DFT results

Crystal  Symmetry  Theory  Result
MgFeIr2  #123  r2SCAN  sizes of spin moments (with spin-orbit coupling, Fe) 3.39 μB; sizes of spin moments (with spin-orbit coupling, Ir) 0.48 μB; net spin moment (with spin-orbit coupling) 4.25 μB per formula unit
Cs3In2Br7  I4/mmm  r2SCAN+rVV10  interband ε2 (3 eV) 0.24; interband ε2 (5 eV) 1.9